Calculated properties

## near-surface N out-diffusion in Mo(111), weakest-bound N_ads of 5 per cell (9.7 atoms nm⁻²), starting 2.15–4.3 Å below the surface and ending in the first 2.15 Å below it, both at minimum-energy sites, coadsorbates staying on the surface
r²SCAN+rVV10 on rescaled rev-vdW-DF2 geometries results
remark: not checked against measurements; the layer reconstructs the surface, and other reconstructions may be lower; a whole plane shifted sideways, so it may depend on the slab's size; the saddle leads to a state with another adatom moved
zero-point-exclusive overall barrier height: 1.01 eV

## inward diffusion of N at the Si-terminated NbSi2(10-12) surface, the most weakly bound atom of an adsorbed layer of 4.9 N atoms/nm² (5 per cell), with the others left on the surface, from its most stable site on the surface to that up to 2.15 Å deep
BEEF-vdW on rescaled rev-vdW-DF2 geometries results
remark: not checked against measurements
zero-point-exclusive overall barrier height: 1.09 eV

## 6-coordinate surface site on α-AlF3(01-12), ligand transfer F* + SiBr4 → Br* + SiFBr3, which hands Br to a top Al atom (originally bonded to 6 F), surface unit cell of 1.92 nm²
RPBE//r²SCAN+rVV10 results
remark: r2SCAN+rVV10 missed its lab check on barriers; a more strongly bound state lies off this path; the saddle may be that of another motion
largest cumulative energy rise from any state to a later one on the reaction and desorption pathway: 1.23 eV

## penetration of atomic fluorine into the silicon-terminated (111) surface of NiSi2, F coverage 5.9 nm⁻² (3 per cell), least strongly bound atom, lowest-energy subsurface site at depth ≤ 2.58 Å → lowest-energy site at depth 2.58–5.16 Å, others stay on the surface
rev-vdW-DF2 results
remark: not checked against measurements; a whole plane shifted sideways, so it may depend on the slab's size
zero-point-exclusive overall barrier height: 0.90 eV
zero-point vibrational energy (ZPVE) correction to the barrier height: -0.01 eV
pre-exponential factor at 300 °C: 3.2e+12 s⁻¹

## fluorinated wurtzite ZnO(0001), with 5.6 bridging F per nm², etch step *ZnF2 + *O + HF(g) + H2O(g) → *ZnF2-F + *O-H + H2O(g), where F is shared with Zn and Zn (HF splitting its H-F bond over ZnF2 and O, with H2O as the proton's relay), 1.08 nm² cell
RPBE//r²SCAN+rVV10 results
remark: not checked against measurements; a higher saddle may lie on the way; other bonds change too; the barrier may be largely the molecule's release from another site; the polar slab has an unscreened field
largest cumulative energy rise from any state to a later one on the reaction and desorption pathway: 1.41 eV

## β-phase Ga2O3(010) surface after hydroxylation, with areal densities of 5.8 nm⁻² for terminal OH and 5.8 nm⁻² for bridging OH, reaction O-H* + Hf(NMe2)4 → O-Hf(NMe2)3* + HNMe2 (first ligand exchange), surface cell area 1.37 nm²
r²SCAN+rVV10 results
remark: this method missed its lab check on barriers; a barrierless path may exist; a lower path may exist; a surface atom is also pulled from its site; other bonds change too; the path ends above the lowest product, and the step's own rise may be far lower
max(Ej − Ei) over all states i and later states j of the reaction path, including the desorbed state: 0.96 eV

## outdiffusion of carbon at the Al3Ti(110) surface with Al termination, 1.4 × 10¹⁴ C atoms/cm², migration from the most favorable site 2.15–5 Å deep to the most favorable one no deeper than 2.15 Å
r²SCAN+rVV10 on rescaled rev-vdW-DF2 geometries results
remark: not checked against measurements; a whole plane shifted sideways, so it may depend on the slab's size
zero-point-exclusive overall barrier height: 1.97 eV

## O diffusion toward the bulk at the W(110) surface, 10.5 O/nm² (6/cell), weakest-bound adatom, surface → subsurface (≤ 2.15 Å deep), most stable site of each, rest on the surface
BEEF-vdW on rescaled rev-vdW-DF2 geometries results
remark: not checked against measurements; the saddle leads to a state with another adatom moved
zero-point-exclusive overall barrier height: 3.79 eV